Simulation summary

Task: estimate the r2SCAN result for PdCoSb4 (P21/c).
Answer: ΔEf -0.17 eV/atom

Q: What does PBEsol give for Cu2InAlTe4 (I-42m)?
A: The ΔEf is -0.25 eV/atom.